Calculated properties

formula, system, method, remark, result
bare m-HfO2(-111) surface, "surface Hf atom (bonded to 6 O and H; 1.4 Å below the adsorbate-free surface's top heavy atom; one of 3 alike) beside intact adsorbed Si2H6, coverage 0.76 per nm²", PBEsol ΔSCF on r²SCAN+rVV10 geometries, "its lab check passed, but had no case like this; its calibration, in a metal, may not carry over; at best metastable, as a reacted form is lower; less sure for a transition metal in a compound", "Hf 4f7/2 core-level binding energy (CLBE, from the surface's pre-adsorption vacuum level, aligned to one measured peak) 21.23 eV"
α-cristobalite SiO2(101) with 4.9 single silanols per nm², "reaction O-SiMeCl2* + NH3 → O-SiMeCl(NH2)* + HCl (co-reactant's ligand exchange; following O-H* + SiMeCl3 → O-SiMeCl2* + HCl; the grafted Si is bonded to one O of the surface), 1.63 nm² cell", transition-state theory on r²SCAN+rVV10, this method missed its lab check on barriers; the products lie above the transition state, log10(k_f/s⁻¹) at 300 °C starting from the adsorbed pre-reaction complex 4.2; log10(k_f/s⁻¹) at 400 °C starting from the adsorbed pre-reaction complex 5.1